r²SCAN gives a neutral Ga vacancy in chalcopyrite AgGaS2 (I-42d) (Ga-rich) a ΔEf of 4.8 eV.